Calculated properties

crystal  case  functional  remark  ¹¹⁵In C_Q [MHz]  quadrupolar asymmetry parameter η_Q
amorphous InGaZnO4  In atom (neighbours O at 2.00, 2.11, 2.17, 2.24 and 2.25 Å; nearest metal Ga at 3.09 Å; 2.81 Å from the defect) at interstitial H (charge +1; as a hydroxyl; nearest metals Zn at 2.4 Å, Ga at 2.5 Å, In at 2.8 Å, In at 2.9 Å and Zn at 2.9 Å)  LAK on r2SCAN geometries  such values missed their lab check, which had only other elements; a learned potential made the glass; includes a lasting rearrangement of the glass  -262  0.72